DFT results

In2PbBr2I2 [C2/m, no. 12], ε_biax = +0.8% in the (100) plane; DFT (r2SCAN) (remark: without LO-TO splitting); highest optical phonon frequency at Γ: 115 cm^-1
Lu2BiAsO8 [C2, no. 5], constrained to the Lu2BiSbO8 lattice; DFT-PBEsol (remark: without LO-TO splitting); highest optical phonon frequency at Γ: 773 cm^-1
K2BaS2 [I4/mmm, no. 139]; DFT-PBEsol (remark: without LO-TO splitting); highest optical phonon frequency at Γ: 242 cm^-1
Mn3Ni2 [P4/mmm, no. 123]; DFT (r2SCAN) (remark: doubtful; without LO-TO splitting); highest optical phonon frequency at Γ: 271 cm^-1